[GGA-PBEsol] tetragonal Ag2AlS4Sb (I-4, tetragonal) (remark: without LO-TO splitting): highest phonon wavenumber at q = 0 (without LO–TO splitting) = 401 1/cm
[HSE06] tetragonal BaFScSi (P4/nmm, tetragonal), biaxially strained by -0.75% in the (100) plane (remark: without LO-TO splitting): highest phonon wavenumber at q = 0 (without LO–TO splitting) = 322 1/cm
[GW (G0W0@r2SCAN)] wulfenite (lead(II) molybdate): computed energy band gap = 4.42 eV
[GGA-PBEsol] orthorhombic Au4CdLa2Zn3 (C222, orthorhombic): volume = 20.9 Å3/atom
[HSE06] rhombohedral Al4AsP2Sb (R3m, rhombohedral), under 2 GPa: computed direct band gap = 1.459 eV
[GGA-PBEsol] MgCd2ZnS2O2 (Pm) (remark: doubtful): static relative permittivity = 10.5
[revPBE0] Hf2SnGeO8 (Cmm2): computed energy band gap = 5.08 eV
[r2SCAN+D3(BJ)] trigonal Hf2S3Se3Zr (P3m1, trigonal), under 0.5 GPa (remark: without LO-TO splitting): highest phonon wavenumber at q = 0 (without LO–TO splitting) = 332 1/cm